Calculated properties

(001)-oriented polar orthorhombic Hf0.5Zr0.5O2 (space group Pca2_1) between short-circuited titanium-terminated TiN(111) electrodes (8 cation planes thick, ordered alloy, rock-salt TiN strained to fit the film, abrupt single-domain model, polarization counted from cubic fluorite, with 1 O added for each outermost cation at its top interface, polarized away from the top interface) was studied in r²SCAN+rVV10 (remark: not checked against measurements; the film became distorted at an interface; the reference film became distorted at an interface; includes any change in the interface's reconstruction), where its uncorrected oxygen incorporation energy at the stoichiometric interface with respect to O2 at 0 K equals -5.26 eV per O added.